Within DFT-r2SCAN, RhSr2 (No. 62) is found to have an interband ε2 (3 eV) of 9.7 and an interband ε2 (5 eV) of 3.3. TaMo6 (I4/mmm) was studied in DFT-r2SCAN, where its interband ε2 (0.5 eV) equals 159, its interband ε2 (0.75 eV) equals 57, its interband ε2 (1 eV) equals 31, its interband ε2 (1.25 eV) equals 31, its interband ε2 (1.5 eV) equals 34 and its interband ε2 (2 eV) equals 30. Ba2Zn4Ge3Bi (P-4m2) was studied in DFT-r2SCAN, where its interband ε2 (0.5 eV) equals 27, its interband ε2 (0.75 eV) equals 15, its interband ε2 (1 eV) equals 13, its interband ε2 (1.25 eV) equals 10, its interband ε2 (1.5 eV) equals 12 and its interband ε2 (2 eV) equals 21. Heusler Rh2CuSn (Fm-3m) was studied in DFT-r2SCAN, where its interband ε2 (0.5 eV) equals 16, its interband ε2 (0.75 eV) equals 20, its interband ε2 (1 eV) equals 23, its interband ε2 (1.25 eV) equals 25, its interband ε2 (1.5 eV) equals 24 and its interband ε2 (2 eV) equals 19. Within DFT-r2SCAN, Ca3Rh4Sb4 (Immm) is found to have an interband ε2 (0.5 eV) of 37, an interband ε2 (0.75 eV) of 27, an interband ε2 (1 eV) of 22, an interband ε2 (1.25 eV) of 18, an interband ε2 (1.5 eV) of 17 and an interband ε2 (2 eV) of 14. Within DFT-r2SCAN, Mg6Rh (No. 63) is found to have an interband ε2 (3 eV) of 8.5 and an interband ε2 (5 eV) of 2.3. NdCuGe2 (Cmcm) was studied in DFT-r2SCAN, where its interband ε2 (0.5 eV) equals 89, its interband ε2 (0.75 eV) equals 45, its interband ε2 (1 eV) equals 38, its interband ε2 (1.25 eV) equals 30, its interband ε2 (1.5 eV) equals 31 and its interband ε2 (2 eV) equals 22. Within DFT-r2SCAN, AuY2Zn (No. 6) is found to have an interband ε2 (3 eV) of 5.4 and an interband ε2 (5 eV) of 6.3. Ga2Ir4ScZn (No. 123) was studied in DFT-r2SCAN, where its interband ε2 (3 eV) equals 15 and its interband ε2 (5 eV) equals 11. Within DFT-r2SCAN, Ir2RhSn3Y3 (No. 189) is found to have an interband ε2 (3 eV) of 18 and an interband ε2 (5 eV) of 10. Within DFT-r2SCAN, AgMg2Pd9 (No. 123) is found to have an interband ε2 (3 eV) of 9.3 and an interband ε2 (5 eV) of 4.6. Rh4SiTiZn2 (No. 123) was studied in DFT-r2SCAN, where its interband ε2 (3 eV) equals 21 and its interband ε2 (5 eV) equals 9.0. HgSe (No. 59) was studied in r2SCAN+rVV10, where its interband ε2 (0.5 eV) equals 2.4, its interband ε2 (0.75 eV) equals 2.7, its interband ε2 (1 eV) equals 2.9, its interband ε2 (1.25 eV) equals 3.3, its interband ε2 (1.5 eV) equals 4.3 and its interband ε2 (2 eV) equals 9.7. ScZrN (P-6m2) was studied in DFT-r2SCAN, where its interband ε2 (3 eV) equals 11 and its interband ε2 (5 eV) equals 5.2. LaMg4Si2 (P42/mnm) was studied in DFT-r2SCAN, where its interband ε2 (3 eV) equals 15 and its interband ε2 (5 eV) equals 6.0. Within r2SCAN+rVV10, SbSn4Te7 (No. 164) is found to have an interband ε2 (3 eV) of 21 and an interband ε2 (5 eV) of 4.5. ZrFe2B2 (I4/mmm) was studied in DFT-r2SCAN, where its interband ε2 (3 eV) equals 14 and its interband ε2 (5 eV) equals 9.2. Within r2SCAN+rVV10, β-HgS (No. 216) is found to have an interband ε2 (3 eV) of 7.1 and an interband ε2 (5 eV) of 4.1. Within DFT-r2SCAN, N4NbZr4 (No. 87) is found to have an interband ε2 (0.5 eV) of 46, an interband ε2 (0.75 eV) of 56, an interband ε2 (1 eV) of 53, an interband ε2 (1.25 eV) of 34, an interband ε2 (1.5 eV) of 29 and an interband ε2 (2 eV) of 22. Ca2Ge2InPd5 (No. 127) was studied in DFT-r2SCAN, where its interband ε2 (3 eV) equals 7.5 and its interband ε2 (5 eV) equals 6.3. BV2 (No. 70) was studied in DFT-r2SCAN, where its interband ε2 (3 eV) equals 19 and its interband ε2 (5 eV) equals 14. CaYIrAg (P4mm) was studied in DFT-r2SCAN, where its interband ε2 (0.5 eV) equals 67, its interband ε2 (0.75 eV) equals 40, its interband ε2 (1 eV) equals 23, its interband ε2 (1.25 eV) equals 16, its interband ε2 (1.5 eV) equals 17 and its interband ε2 (2 eV) equals 10. GaIrLa (No. 189) was studied in DFT-r2SCAN, where its interband ε2 (0.5 eV) equals 84, its interband ε2 (0.75 eV) equals 40, its interband ε2 (1 eV) equals 39, its interband ε2 (1.25 eV) equals 30, its interband ε2 (1.5 eV) equals 23 and its interband ε2 (2 eV) equals 18. Within DFT-r2SCAN, LaMg2PtGe (I4mm) is found to have an interband ε2 (0.5 eV) of 13, an interband ε2 (0.75 eV) of 10, an interband ε2 (1 eV) of 16, an interband ε2 (1.25 eV) of 21, an interband ε2 (1.5 eV) of 26 and an interband ε2 (2 eV) of 24.